DFT results

- LaCoNiAs2 (I-4m2): MACE-MPA-0 (machine-learned potential) elastic constant C44 51.15 GPa, Poisson's ratio (Hill average) 0.306, longitudinal speed of sound in a polycrystal 4.533 km/s, transverse speed of sound in a polycrystal 2.398 km/s, elastic Debye temperature 308.5 K
- MgSiPSb (I2<sub>1</sub>2<sub>1</sub>2<sub>1</sub>): BEEF-vdW transverse speed of sound in a polycrystal 2.820 km/s, elastic Debye temperature 317.4 K
- GaBP<sub>2</sub> (P-4m2): GW (G₀W₀@HSE06) theoretical smallest direct gap 1.738 eV
- CoPt<sub>3</sub>Al<sub>4</sub> (R3), at 3 GPa: EAM (force field) (remark: without LO-TO splitting) top optical phonon 332 cm⁻¹
- SrSn<sub>2</sub>Br<sub>5</sub>Cl (Cm), on the lattice of SrPb2Br5Cl: MS1 theoretical band gap 2.90 eV
- Cs<sub>2</sub>NaTaTe<sub>4</sub> (I-42m): SCAN energy of formation -0.86 eV per atom
- CsHg<sub>2</sub> (Imma): PBEsol energy of formation -0.25 eV per atom
- ZrGa2-type TiAl<sub>2</sub>, +2.25% shear strain between [100] and [001]: MACE-MPA-0 (machine-learned potential) (remark: without LO-TO splitting) top optical phonon 345 cm⁻¹
- BaAu (R-3m): BEEF-vdW theoretical band gap 0.00 eV
- Li<sub>2</sub>AlBSe<sub>4</sub> (I-4): PET-OMAD-S (machine-learned potential) volume 20.2 Å³ per atom
- BaMgOS (P6<sub>3</sub>mc): AK13 mean electronic relative permittivity 3.357, long-wavelength refractive index (mean over directions) 1.832, birefringence (extraordinary less ordinary index) -0.075
- NaScBi<sub>2</sub>O<sub>6</sub> (R3), +3% biaxial strain in the (0001) plane, other dimensions held: PBEsol (remark: doubtful) static permittivity 29.1